At the transition-state theory with Eckart tunneling on PW6B95-D3(BJ)//ωB97X-D3(BJ) level, the protonolysis reaction Al(C₂H₅)₂I(g) + HI(g) → Al(C₂H₅)I₂(g) + C₂H₆(g) (remark: the same calculation in ωB97M-V missed its lab check on rates) shows a log10(k∞/cm³ molecule⁻¹ s⁻¹) at 100 °C of -14.1, a log10(k∞/cm³ molecule⁻¹ s⁻¹) at 200 °C of -14.0, a log10(k∞/cm³ molecule⁻¹ s⁻¹) at 300 °C of -13.9 and a log10(k∞/cm³ molecule⁻¹ s⁻¹) at 400 °C of -13.8.

According to transition-state theory with Eckart tunneling on ωB97M-V//ωB97X-D3(BJ), the Si(CH₃)₃ + CHF₃ abstraction channel of the gas-phase SiH(CH₃)₃ + CF₃ reaction has a log10(k∞/cm³ molecule⁻¹ s⁻¹) at 100 °C of -15.4, a log10(k∞/cm³ molecule⁻¹ s⁻¹) at 200 °C of -15.1, a log10(k∞/cm³ molecule⁻¹ s⁻¹) at 300 °C of -14.8 and a log10(k∞/cm³ molecule⁻¹ s⁻¹) at 400 °C of -14.5.

According to transition-state theory with Eckart tunneling on ωB97M-V//ωB97X-D3(BJ), the protonolysis reaction SiH₃N(CH₃)₂(g) + CH₃CH₂OH(g) → SiH₃OCH₂CH₃(g) + HN(CH₃)₂(g) (remark: this method missed its lab check on rates) has a log10(k∞/cm³ molecule⁻¹ s⁻¹) at 100 °C of -22.7, a log10(k∞/cm³ molecule⁻¹ s⁻¹) at 200 °C of -21.2, a log10(k∞/cm³ molecule⁻¹ s⁻¹) at 300 °C of -20.2 and a log10(k∞/cm³ molecule⁻¹ s⁻¹) at 400 °C of -19.5.

According to transition-state theory with Eckart tunneling on r2SCAN-D4//ωB97X-D3(BJ), the gas-phase ligand exchange MoCp2Cl2 + SiH3N(CH3)2 → Mo(N(CH3)2)Cp2Cl + SiH3Cl (remark: not checked against measurements; part of the path wasn't followed, so the barrier may be higher) has a log10(k∞/cm³ molecule⁻¹ s⁻¹) at 100 °C of -36.9, a log10(k∞/cm³ molecule⁻¹ s⁻¹) at 200 °C of -32.7, a log10(k∞/cm³ molecule⁻¹ s⁻¹) at 300 °C of -30.0 and a log10(k∞/cm³ molecule⁻¹ s⁻¹) at 400 °C of -28.1.

At the transition-state theory with Eckart tunneling on PW6B95-D3(BJ)//ωB97X-D3(BJ) level, the insertion channel of the gas-phase SiF₂ + CrO₂Cl₂ reaction leading to CrO₂(SiClF₂)Cl (remark: the same calculation in ωB97M-V missed its lab check on rates; may be far slower at low pressure) shows a log10(k∞/cm³ molecule⁻¹ s⁻¹) at 100 °C of -15.6, a log10(k∞/cm³ molecule⁻¹ s⁻¹) at 200 °C of -15.3, a log10(k∞/cm³ molecule⁻¹ s⁻¹) at 300 °C of -15.1 and a log10(k∞/cm³ molecule⁻¹ s⁻¹) at 400 °C of -14.9.

According to transition-state theory with Eckart tunneling on PW6B95-D3(BJ)//ωB97X-D3(BJ), the gas-phase EtCp protonolysis (EtCp)Rh(CO)2 + CH₃SH → Rh(CH₃S)(CO)₂ + EtCpH (EtCpH: 1-ethylcyclopentadiene) (remark: the same calculation in ωB97M-V missed its lab check on rates; part of the path wasn't followed, so the barrier may be higher) has a log10(k∞/cm³ molecule⁻¹ s⁻¹) at 100 °C of -25.5, a log10(k∞/cm³ molecule⁻¹ s⁻¹) at 200 °C of -23.3, a log10(k∞/cm³ molecule⁻¹ s⁻¹) at 300 °C of -21.8 and a log10(k∞/cm³ molecule⁻¹ s⁻¹) at 400 °C of -20.7.

At the transition-state theory with Eckart tunneling on PBE0-D3(BJ)//ωB97X-D3(BJ) level, the reaction CoCl₂(g) + SiHCl₃(g) → Co(SiCl₃)Cl(g) + HCl(g) (remark: not checked against measurements) shows a log10(k∞/cm³ molecule⁻¹ s⁻¹) at 100 °C of -28.4, a log10(k∞/cm³ molecule⁻¹ s⁻¹) at 200 °C of -25.1, a log10(k∞/cm³ molecule⁻¹ s⁻¹) at 300 °C of -23.0 and a log10(k∞/cm³ molecule⁻¹ s⁻¹) at 400 °C of -21.5.

According to transition-state theory with Eckart tunneling on r2SCAN-D4//ωB97X-D3(BJ), the gas-phase ligand exchange PtH2(MeCp)(CH3) + AlH3 → PtH3(MeCp) + AlH2(CH3) (remark: not checked against measurements; part of the path wasn't followed, so the barrier may be higher) has a log10(k∞/cm³ molecule⁻¹ s⁻¹) at 100 °C of -15.6, a log10(k∞/cm³ molecule⁻¹ s⁻¹) at 200 °C of -15.2, a log10(k∞/cm³ molecule⁻¹ s⁻¹) at 300 °C of -14.9 and a log10(k∞/cm³ molecule⁻¹ s⁻¹) at 400 °C of -14.6.

At the transition-state theory with Eckart tunneling on ωB97M-V//ωB97X-D3(BJ) level, the protonolysis reaction Al(C₂H₅)₂(CH₃O)(g) + CH₃OH(g) → Al(C₂H₅)(CH₃O)₂(g) + C₂H₆(g) (remark: this method missed its lab check on rates; overstated, as the saddle lies below the reactants) shows a log10(k∞/cm³ molecule⁻¹ s⁻¹) at 100 °C of -12.8, a log10(k∞/cm³ molecule⁻¹ s⁻¹) at 200 °C of -13.2, a log10(k∞/cm³ molecule⁻¹ s⁻¹) at 300 °C of -13.5 and a log10(k∞/cm³ molecule⁻¹ s⁻¹) at 400 °C of -13.6.

At the transition-state theory with Eckart tunneling on r2SCAN-D4//ωB97X-D3(BJ) level, the gas-phase insertion MoCp2Cl2 + SiH2 → Mo(SiH2Cl)Cp2Cl (remark: the same calculation in ωB97M-V missed its lab check on rates; spin-contaminated; overstated, as the saddle lies below the reactants; may be far slower at low pressure) shows a log10(k∞/cm³ molecule⁻¹ s⁻¹) at 100 °C of -9.4, a log10(k∞/cm³ molecule⁻¹ s⁻¹) at 200 °C of -9.4, a log10(k∞/cm³ molecule⁻¹ s⁻¹) at 300 °C of -9.7 and a log10(k∞/cm³ molecule⁻¹ s⁻¹) at 400 °C of -10.2.

According to transition-state theory with Eckart tunneling on PBE0-D3(BJ)//ωB97X-D3(BJ), the gas-phase reaction MoO2(acac)2 + SiH3NHSiH3 → MoO(N(SiH3)2)(acac)2(OH) (second reactant: a molecular model of an imide bridge; surface modeled: silicon nitride; acac: acetylacetonate) (remark: not checked against measurements; part of the path wasn't followed, so the barrier may be higher) has a log10(k∞/cm³ molecule⁻¹ s⁻¹) at 100 °C of -32.4, a log10(k∞/cm³ molecule⁻¹ s⁻¹) at 200 °C of -29.2, a log10(k∞/cm³ molecule⁻¹ s⁻¹) at 300 °C of -27.0 and a log10(k∞/cm³ molecule⁻¹ s⁻¹) at 400 °C of -25.4.

According to transition-state theory with Eckart tunneling on PBE0-D3(BJ)//ωB97X-D3(BJ), the gas-phase abstraction Ru(dmbd)(CO)3 + Br → Ru(CH3C(CH2)C(CH2)CH2)(CO)3 + HBr (dmbd: 2,3-dimethylbutadiene) (remark: not checked against measurements) has a log10(k∞/cm³ molecule⁻¹ s⁻¹) at 100 °C of -12.8, a log10(k∞/cm³ molecule⁻¹ s⁻¹) at 200 °C of -12.7, a log10(k∞/cm³ molecule⁻¹ s⁻¹) at 300 °C of -12.6 and a log10(k∞/cm³ molecule⁻¹ s⁻¹) at 400 °C of -12.5.

At the transition-state theory with Eckart tunneling on PBE0-D3(BJ)//ωB97X-D3(BJ) level, the gas-phase oxidative addition Pt(CH3)2(CO) + HBr → PtH(CH3)2Br(CO) (remark: the same calculation in ωB97M-V missed its lab check on rates; part of the path wasn't followed, so the barrier may be higher; overstated, as the saddle lies below the reactants; may be far slower at low pressure) shows a log10(k∞/cm³ molecule⁻¹ s⁻¹) at 100 °C of -9.6, a log10(k∞/cm³ molecule⁻¹ s⁻¹) at 200 °C of -9.8, a log10(k∞/cm³ molecule⁻¹ s⁻¹) at 300 °C of -10.1 and a log10(k∞/cm³ molecule⁻¹ s⁻¹) at 400 °C of -10.5.

At the transition-state theory with Eckart tunneling on ωB97M-V//ωB97X-D3(BJ) level, the gas-phase protolysis SiH(N(CH3)2)(OH)2 + H2O → Si(N(CH3)2)(OH)3 + H2 (remark: this method missed its lab check on rates) shows a log10(k∞/cm³ molecule⁻¹ s⁻¹) at 100 °C of -31.4, a log10(k∞/cm³ molecule⁻¹ s⁻¹) at 200 °C of -27.9, a log10(k∞/cm³ molecule⁻¹ s⁻¹) at 300 °C of -25.5 and a log10(k∞/cm³ molecule⁻¹ s⁻¹) at 400 °C of -23.9.

At the transition-state theory with Eckart tunneling on PBE0-D3(BJ)//ωB97X-D3(BJ) level, the gas-phase ligand exchange Rh(MeCp)(chd) + AlCl3 → Rh(chd)Cl + Al(MeCp)Cl2 (chd: 1,3-cyclohexadiene) (remark: not checked against measurements; in ωB97M-V at 300 °C it's limited by the products' separation, so only an upper bound; one step's saddle wasn't found in DFT; overstated, as the saddle lies below the reactants) shows a log10(k∞/cm³ molecule⁻¹ s⁻¹) at 100 °C of -26.4, a log10(k∞/cm³ molecule⁻¹ s⁻¹) at 200 °C of -22.6, a log10(k∞/cm³ molecule⁻¹ s⁻¹) at 300 °C of -20.1 and a log10(k∞/cm³ molecule⁻¹ s⁻¹) at 400 °C of -18.4.

According to transition-state theory with Eckart tunneling on ωB97M-V//ωB97X-D3(BJ), the gas-phase ligand exchange Ru(Me-amd)2(CO)2 + AlCl3 → Ru(Me-amd)Cl(CO)2 + Al(Me-amd)Cl2 (Me-amd: N,N'-dimethylacetamidinate) (remark: not checked against measurements; in ωB97M-V at 300 °C it's limited by collisions, so only an upper bound; overstated, as the saddle lies below the reactants; the pair may be trapped as a complex) has a log10(k∞/cm³ molecule⁻¹ s⁻¹) at 100 °C of -9.6, a log10(k∞/cm³ molecule⁻¹ s⁻¹) at 200 °C of -9.6, a log10(k∞/cm³ molecule⁻¹ s⁻¹) at 300 °C of -9.6 and a log10(k∞/cm³ molecule⁻¹ s⁻¹) at 400 °C of -9.5.

According to transition-state theory with Eckart tunneling on ωB97M-V//ωB97X-D3(BJ), the gas-phase ligand exchange Ru(acac)2(CO)2 + SiH(CH3)3 → RuH(acac)(CO)2 + Si(CH3)3(OC(CH3)(CHC(CH3)(O))) (acac: acetylacetonate) (remark: not checked against measurements; part of the path wasn't followed, so the barrier may be higher) has a log10(k∞/cm³ molecule⁻¹ s⁻¹) at 100 °C of -26.2, a log10(k∞/cm³ molecule⁻¹ s⁻¹) at 200 °C of -24.0, a log10(k∞/cm³ molecule⁻¹ s⁻¹) at 300 °C of -22.5 and a log10(k∞/cm³ molecule⁻¹ s⁻¹) at 400 °C of -21.4.

According to transition-state theory with Eckart tunneling on r2SCAN-D4//ωB97X-D3(BJ), the gas-phase protolysis Pt(CH3)3Cp + CH3SH → Pt(CH3S)(CH3)2Cp + CH4 (remark: the same calculation in ωB97M-V missed its lab check on rates) has a log10(k∞/cm³ molecule⁻¹ s⁻¹) at 100 °C of -30.0, a log10(k∞/cm³ molecule⁻¹ s⁻¹) at 200 °C of -26.9, a log10(k∞/cm³ molecule⁻¹ s⁻¹) at 300 °C of -24.7 and a log10(k∞/cm³ molecule⁻¹ s⁻¹) at 400 °C of -23.2.

According to transition-state theory with Eckart tunneling on PW6B95-D3(BJ)//ωB97X-D3(BJ), the gas-phase protolysis MoH2(EtCp)2 + N2H4 → MoH2(NH2NH)(EtCp) + EtCpH (EtCpH: 1-ethylcyclopentadiene) (remark: the same calculation in ωB97M-V missed its lab check on rates) has a log10(k∞/cm³ molecule⁻¹ s⁻¹) at 100 °C of -37.7, a log10(k∞/cm³ molecule⁻¹ s⁻¹) at 200 °C of -33.0, a log10(k∞/cm³ molecule⁻¹ s⁻¹) at 300 °C of -29.9 and a log10(k∞/cm³ molecule⁻¹ s⁻¹) at 400 °C of -27.6.

According to transition-state theory with Eckart tunneling on ωB97M-V//ωB97X-D3(BJ), the reaction InF₃(g) + SiH₂Cl₂(g) → In(SiHCl₂)F₂(g) + HF(g) (remark: not checked against measurements) has a log10(k∞/cm³ molecule⁻¹ s⁻¹) at 100 °C of -26.5, a log10(k∞/cm³ molecule⁻¹ s⁻¹) at 200 °C of -23.8, a log10(k∞/cm³ molecule⁻¹ s⁻¹) at 300 °C of -22.1 and a log10(k∞/cm³ molecule⁻¹ s⁻¹) at 400 °C of -20.8.

According to transition-state theory with Eckart tunneling on PW6B95-D3(BJ)//ωB97X-D3(BJ), gas-phase abstraction from In(CH₃)₃ by atomic fluorine to form In(CH₂)(CH₃)₂ and HF (remark: in ωB97M-V at 300 °C it's limited by collisions, so only an upper bound; overstated, as the saddle lies below the reactants; the pair may be trapped as a complex) has a log10(k∞/cm³ molecule⁻¹ s⁻¹) at 100 °C of -9.3, a log10(k∞/cm³ molecule⁻¹ s⁻¹) at 200 °C of -9.2, a log10(k∞/cm³ molecule⁻¹ s⁻¹) at 300 °C of -9.2 and a log10(k∞/cm³ molecule⁻¹ s⁻¹) at 400 °C of -9.1.

According to transition-state theory with Eckart tunneling on r2SCAN-D4//ωB97X-D3(BJ), the Al(CH₃CH)(C₂H₅)₂ + NH₃ abstraction channel of the gas-phase Al(C₂H₅)₃ + NH₂ reaction (remark: in ωB97M-V at 300 °C it's limited by collisions, so only an upper bound; overstated, as the saddle lies below the reactants) has a log10(k∞/cm³ molecule⁻¹ s⁻¹) at 100 °C of -9.2, a log10(k∞/cm³ molecule⁻¹ s⁻¹) at 200 °C of -9.2, a log10(k∞/cm³ molecule⁻¹ s⁻¹) at 300 °C of -9.1 and a log10(k∞/cm³ molecule⁻¹ s⁻¹) at 400 °C of -9.1.

At the transition-state theory with Eckart tunneling on CCSD(T)//ωB97X-D3(BJ) level, vapor-phase BCl₃ addition to WOF₄ producing W(BCl₂O)ClF₄ (remark: not checked against measurements; may be far slower at low pressure; its basis overbinds saddles with such heavy atoms, so the barrier is probably too low) shows a log10(k∞/cm³ molecule⁻¹ s⁻¹) at 100 °C of -22.4, a log10(k∞/cm³ molecule⁻¹ s⁻¹) at 200 °C of -20.7, a log10(k∞/cm³ molecule⁻¹ s⁻¹) at 300 °C of -19.6 and a log10(k∞/cm³ molecule⁻¹ s⁻¹) at 400 °C of -18.8.

At the transition-state theory with Eckart tunneling on PBE0-D3(BJ)//ωB97X-D3(BJ) (ωB97X-V for some structures) level, the insertion channel of the gas-phase SiCl₂ + W(CH₃)₆ reaction leading to W(SiCl₂CH₃)(CH₃)₅ (remark: the same calculation in ωB97M-V missed its lab check on rates; overstated, as the saddle lies below the reactants; may be far slower at low pressure) shows a log10(k∞/cm³ molecule⁻¹ s⁻¹) at 100 °C of -13.7, a log10(k∞/cm³ molecule⁻¹ s⁻¹) at 200 °C of -14.0, a log10(k∞/cm³ molecule⁻¹ s⁻¹) at 300 °C of -14.2 and a log10(k∞/cm³ molecule⁻¹ s⁻¹) at 400 °C of -14.4.